Within ωB97X-D3(BJ), the insertion SiH2Cl2(g) + SiH2(g) → SiH2ClSiH2Cl(g) is found to have a Hirshfeld charge on the Si at the reaction site in the product of 0.25 e.

the gas-phase insertion SiH2Cl2 + SiCl2 → SiH2ClSiCl3 was studied in ωB97X-D3(BJ), where its Hirshfeld charge on the Si at the reaction site in the product equals 0.25 e.

the gas-phase reaction NH3 + Si(O)(OSiH3)2 → Si(OH)(NH2)(OSiH3)2 (second reactant: a molecular model of a silanone, which is an Si=O; surface modeled: silica) was studied in ωB97X-D3(BJ), where its Hirshfeld charge on the Si at the reaction site in the product equals 0.57 e.

the gas-phase reaction CH3CH2SH + cyclo[OSiH2OSiH2OSiH2OSiH2] → CH3CH2SSiH2OSiH2OSiH2OSiH2OH (second reactant: a molecular model of a siloxane ring of four Si; surface modeled: silica) was studied in ωB97X-D3(BJ), where its Hirshfeld charge on the Si at the reaction site in the product equals 0.39 e.

the gas-phase reaction HCl + cyclo[OSiH2OSiH2OSiH2] → HOSiH2OSiH2OSiH2Cl (second reactant: a molecular model of a siloxane ring of three Si; surface modeled: silica) was studied in ωB97X-D3(BJ), where its Hirshfeld charge on the Si at the reaction site in the product equals 0.44 e.

Within ωB97X-D3(BJ), the gas-phase reaction HCl + cyclo[OSiH2OSiH2] → HOSiH2OSiH2Cl (second reactant: a molecular model of a siloxane ring of two Si; surface modeled: silica) is found to have a Hirshfeld charge on the Si at the reaction site in the product of 0.44 e.

Within ωB97X-D3(BJ), the gas-phase reaction HN(CH3)2 + cyclo[OSiH2OSiH2OSiH2OSiH2] → CH3N(CH3)SiH2OSiH2OSiH2OSiH2OH (second reactant: a molecular model of a siloxane ring of four Si; surface modeled: silica) is found to have a Hirshfeld charge on the Si at the reaction site in the product of 0.45 e.